Calculated properties

* Sc$_{5}$Ni$_{2}$Sn in I4/mcm, no. 140: r2SCAN meta-GGA formation energy -0.47 eV per atom
* Ag$_{3}$SbO$_{4}$ in P2/c, no. 13: r2SCAN meta-GGA formation energy -0.77 eV per atom
* GaVO4 in C2/m: r2SCAN meta-GGA formation energy -2.31 eV per atom
* GaAl3B5 in P-3m1: r2SCAN meta-GGA formation energy -0.01 eV per atom
* VNF in P4/mmm, no. 123: r2SCAN meta-GGA formation energy -1.92 eV per atom
* Ag$_{3}$(SO$_{4}$)$_{4}$ in I$\bar{4}$2d, no. 122: r2SCAN meta-GGA formation energy -0.94 eV per atom
* NbGe$_{2}$ in Cmcm, no. 63: r2SCAN meta-GGA formation energy -0.18 eV per atom; vs experiment: NbGe2 (hexagonal, P6222): formation enthalpy -87.1 kJ/mol (298 K, derived from disproportionation temperature and thermodynamic data)
* Zn$_{3}$Mo$_{2}$O$_{9}$ in P2$_{1}$/m, no. 11: HSE06 hybrid DFT formation energy -1.80 eV per atom